CrTiN2 [R-3m] | r²SCAN | Ti NQCC (absolute value): 0.748 MHz | maximum titanium nuclear quadrupole resonance (NQR) frequency: 0.160 MHz | nitrogen electric field gradient (V<sub>zz</sub>): -0.06 ×10²¹ V/m² | electric field gradient asymmetry η at the nitrogen nucleus: 0.00 | N NQCC (absolute value): 0.027 MHz | maximum nitrogen nuclear quadrupole resonance (NQR) frequency: 0.021 MHz
Ni<sub>2</sub>ZnO<sub>4</sub> [I4<sub>1</sub>/amd] | r²SCAN+U | mean atoms-in-molecules (AIM) charge on Zn: 1.35 e | mean atoms-in-molecules (AIM) charge on Ni: 1.47 e | mean atoms-in-molecules (AIM) charge on O: -1.07 e
Li<sub>2</sub>Pb<sub>9</sub>P<sub>12</sub>O<sub>40</sub> [P-1] | r²SCAN | Pb 6s PDOS per atom integrated over occupied states: 1.9 | band center ε_6s − E<sub>VBM</sub> of occupied Pb states: -4.83 eV | Pb 6p PDOS per atom integrated over occupied states: 0.8 | band center ε_6p − E<sub>VBM</sub> of occupied Pb states: -3.58 eV | P 3p PDOS per atom integrated over occupied states: 1.1 | band center ε_3p − E<sub>VBM</sub> of occupied P states: -5.57 eV
VLi<sub>5</sub>O<sub>4</sub> [P-1] | r²SCAN+U | E_above_hull: 29 meV/atom | ρ: 3.01 g/cm³
GaPd<sub>2</sub>Ca [P6<sub>3</sub>/mmc] | r²SCAN | compression modulus: 66 GPa
InZn<sub>4</sub>Ag [F-43m] | r²SCAN | silver electric field gradient (V<sub>zz</sub>): 0.00 ×10²¹ V/m² | zinc electric field gradient (V<sub>zz</sub>): -3.54 ×10²¹ V/m² | electric field gradient asymmetry η at the zinc nucleus: 0.00 | Zn NQCC (absolute value): 10.4 MHz | maximum zinc nuclear quadrupole resonance (NQR) frequency: 3.13 MHz | indium electric field gradient (V<sub>zz</sub>): 0.00 ×10²¹ V/m²
Hf2ZrNbN [P4/mmm] | r²SCAN | density of states at the Fermi level: 0.54 per eV per atom
Al<sub>2</sub>Co<sub>3</sub>B<sub>2</sub> [Cmmm] | r²SCAN | V/N: 9.7 Å³ per atom